Calculated properties

crystal, space group, system, theory, remark, energy of formation [eV]
ordered Ge0.25Si0.75, Amm2, "neutral antisite germanium on the silicon sublattice (next to 4 Si), in-plane strain: +0.75% biaxial, plane: (11-20), cell size: 32 atoms, μ_Si at the Si-rich limit", PET-MAD-S 1.6 (machine-learned potential), -, -0.08
ZrNbN2, P-6m2, "neutral Zr-on-Nb antisite, 36-atom cell, from the pure elements", PET-OMAD-S (machine-learned potential), -, -1.18
WSeTe, P63mc, "neutral native tellurium interstitial, 24-atom supercell, referenced to the pure elements", r²SCAN+D3(BJ), "doubtful: the cell, or its vacuum, may be too small for this result", 4.37
lead(II) oxide, -, "neutral lead vacancy in a sheet, 36-atom cell, O-rich growth conditions", DFT-r2SCAN, doubtful: it includes the strain energy of another functional's geometry, 2.21
ordered Si0.5Sn0.5, Cm, "neutral tin vacancy (site 5 of 5), 30-atom cell, Sn-rich growth conditions", revPBE+D3(BJ), -, 0.23
GeSi11, Cm, "neutral silicon vacancy (site 11 of 11), 36-atom cell, Ge-rich growth conditions", optB88-vdW, doubtful: it includes the strain energy of another functional's geometry, 3.09
In2PAs, R3m, "neutral As vacancy, under +3% of biaxial strain in the (0001) plane ({111} on the underlying cubic axes), 28-atom cell, from the pure elements", SevenNet-l3i5 (machine-learned potential), -, 2.27
HfZrSi2O8, I-4m2, "neutral Si vacancy (site 2 of 2), 36-atom cell, from the pure elements", MACE-MPA-0 (machine-learned potential), -, 14.39
In5P3As2, Cm, "neutral P vacancy (site 1 of 2), 30-atom cell, from the pure elements", DFT-r2SCAN, -, 2.92
Nb5Ge3, Fmmm, "neutral germanium vacancy (10-fold site), 32-atom cell, Nb-rich growth conditions", DFT-PBE, doubtful: it includes the strain energy of another functional's geometry, 2.72
CaCu5-type LaCu5, P6/mmm, "neutral native copper interstitial, 36-atom cell, La-rich growth conditions", PBE+D4, doubtful: it includes the strain energy of another functional's geometry, 1.53
hexagonal close-packed zirconium, -, "neutral hydrogen interstitial, 36-atom supercell, referenced to the pure elements", TPSS, doubtful: it includes the strain energy of another functional's geometry, -0.51
Y2Al3N5, R-3m, "neutral yttrium vacancy, 40-atom supercell, referenced to the pure elements", DFT-PBEsol, -, 7.23
AgHgAsS3, Cc, "neutral Ag vacancy, 36-atom cell, from the pure elements", PET-OMat-S+D3(BJ) (machine-learned potential), -, 0.62
Sr2TiTaO6, P4/mmm, "neutral O vacancy (next to 1 Ta and 1 Ti), 30-atom cell, from the pure elements", DFT-r2SCAN, -, 6.81
selenium, P3121, "neutral native selenium interstitial, 27-atom supercell, referenced to the pure elements", MACE-MPA-0+D3(BJ) (machine-learned potential), doubtful: it relaxed to a cell whose proportions differ from the given one's by over 8%, 0.45
In4Al2As3Sb3, P1, "neutral Sb-on-In antisite (site 4 of 4), 24-atom cell, from the pure elements", DFT (LDA), doubtful: it includes the strain energy of another functional's geometry, 1.33
Ge2SiN4, I-42d, "neutral germanium vacancy, 28-atom supercell, referenced to the pure elements", DFT (LDA), doubtful: it includes the strain energy of another functional's geometry, 9.16
antimony trisulfide, C2/m, "neutral antisite sulfur on the antimony sublattice (3-fold site), 30-atom cell, Sb-rich growth conditions", PBE+D3(BJ), -, 2.05
MnP-type rhodium germanide, -, "neutral germanium vacancy, 32-atom cell, Ge-rich growth conditions", DFT-r2SCAN, -, 3.00
ditungsten boride, I4/mcm, "neutral tungsten vacancy, in-plane strain: -2% biaxial, plane: (001), cell size: 24 atoms, μ_B at the B-rich limit", WC, doubtful: it includes the strain energy of another functional's geometry, 2.38
B-Nb2O5, C2/c, "neutral Nb vacancy, 28-atom cell, O-rich", revTPSS, doubtful: it includes the strain energy of another functional's geometry, 7.37
demicheleite-(Cl) (bismuth sulfochloride), -, "neutral chlorine vacancy, 24-atom supercell, referenced to the pure elements", PBE+D3(BJ), -, 2.81
HfSi7C8, Pm, "neutral Si-on-C antisite (site 2 of 8), 32-atom cell, from the pure elements", DFT-r2SCAN, -, 4.35
Pb5CdS5Te, P1, "neutral Pb vacancy (site 3 of 5), 24-atom cell, from the pure elements", DFT-PBE, -, 2.74
Al2NP, P3m1, "neutral antisite nitrogen on the phosphorus sublattice, 36-atom supercell, referenced to the pure elements", DFT-r2SCAN, doubtful: it includes the strain energy of another functional's geometry, -2.11
SnSi7, Amm2, "neutral Si-on-Sn antisite, 32-atom cell, Sn-rich", AM05, doubtful: it includes the strain energy of another functional's geometry, -0.73
SnGe4SeTe4, Cm, "neutral native tin interstitial, 30-atom supercell, referenced to the pure elements", DFT (LDA), doubtful: it includes the strain energy of another functional's geometry, 1.23
copper iron selenide, P-42m, "neutral antisite copper on the iron sublattice, 32-atom supercell, referenced to the pure elements", DFT-PBEsol, -, 0.53
nevskite (BiSe), P-3m1, "neutral Se vacancy (site 1 of 3), 36-atom cell, Se-rich", r²SCAN+D3(BJ), -, 2.05
hafnium oxide, Pca21, "neutral oxygen vacancy (4-fold site), 24-atom cell, O-rich growth conditions", AM05, doubtful: it includes the strain energy of another functional's geometry, 6.35
rubidium calcium fluoride, Pm-3m, "neutral fluorine vacancy, 40-atom supercell, referenced to the pure elements", SevenNet-l3i5 (machine-learned potential), -, 4.77